Q: What does r2SCAN meta-GGA give for Cu6TiWTe8 [F-43m, cubic]?
A: The compression modulus is 34 GPa.

Task: estimate the r2SCAN meta-GGA result for Ra4Re6O19 [I23, cubic].
Answer: formation energy per atom -2.2 eV atom⁻¹

Task: estimate the r2SCAN+rVV10 result for the (111) surface of CaSnTe2 [P4/nmm].
Answer: surface energy per unit area 0.4 J/m²

Q: What does r2SCAN meta-GGA give for Si [Ia-3]?
A: The density ρ is 2.55 g/cm³, the energy above the convex hull of competing phases is 189 meV per atom, the atomisation energy per atom is 4.48 eV atom⁻¹ and the D(E_F) is 0.04 per eV per atom.
Experiment gives it a density of 2.559 g/cm³ (Si-III (gamma), cubic, metastable, after pressure release). Experiment gives Si (Fd-3m) a cohesive energy of 4.63 eV per atom (experimental).

Task: estimate the r2SCAN+rVV10 result for Hg4ZnAs2Br4 [I-4, tetragonal].
Answer: mean atomic volume 33 Å^3/atom

Task: estimate the r2SCAN meta-GGA result for Cs2Rb3KTa2O8 [R3, rhombohedral].
Answer: modulus of rigidity (G) 8 GPa and elastic modulus 21 GPa

Task: estimate the r2SCAN+U result for Sr3Ni2O5 [Immm].
Answer: modulus of rigidity (G) 76 GPa and elastic modulus 189 GPa

Task: estimate the HSE06 hybrid DFT result for pseudobrookite-type aluminium titanate.
Answer: ε_s 14

Q: What does r2SCAN meta-GGA give for the (21-30) surface of ZnBe31O32 [P3m1, trigonal]?
A: The surface energy per unit area is 1.5 J/m².

Q: What does Boltzmann equation in r2SCAN give for Gd2Si2O7 [P21/c]?
A: The wave-like tunneling fraction of the lattice thermal conductivity at 300 K from the Boltzmann transport equation with r2SCAN is 14.91 % and the r2SCAN Boltzmann-equation mean phonon linewidth relative to frequency at 300 K is 1.85 %.

Task: estimate the Boltzmann equation in r2SCAN+rVV10 result for SnGeTe2 [P2/m, monoclinic] (remark: without scattering by electrons).
Answer: κ_ph anisotropy ratio (max/min, 300 K, r2SCAN-BTE) 6.14, κ_lat along the lowest-conductivity axis (T = 300 K, BTE, r²SCAN) 0.73 W m-1 K-1 and directionally averaged lattice thermal conductivity κ_L at 300 K from the r2SCAN phonon BTE 2.80 W m-1 K-1

Q: What does r2SCAN, of the electrons alone, at long wavelengths give for YAc3Be4O10 [P1]?
A: The birefringence is 0.040 and the refractive index is 1.995.

Task: estimate the r2SCAN meta-GGA result for Na4Pd2O [I4/mmm].
Answer: mean atomic volume 16 Å^3/atom

Q: What does phonons at Γ and the response to a field (r2SCAN+rVV10) give for SnGeO3 [R-3, rhombohedral] (temperature: 300, carriers: holes, doping: 19)?
A: The zero-frequency dielectric constant ε(0) given to AMSET is 9.8 and the effective POP energy is 63 meV.

Task: estimate the HSE06 hybrid DFT result for LiTl2CrF6 [Fm-3m, cubic] (remark: the magnetic order is undecided).
Answer: magnetic moment per atom 0.3 μB/atom

Q: What does r2SCAN meta-GGA give for the (10-12) surface of La3Ga3Al2SnO14 [P321, trigonal]?
A: The surface energy per unit area is 1.5 J/m².